At the SevenNet-l3i5 (machine-learned potential) level, AlZr₂ (I4/mcm, tetragonal) ((001) biaxial strain, ε = -1%) shows a mean atomic volume of 21.0 Å^3/atom.
At the PBE level, Si₂GeSn (P3m1, trigonal) ((0001) biaxial strain, ε = +1%) shows a mean atomic volume of 25.4 Å^3/atom.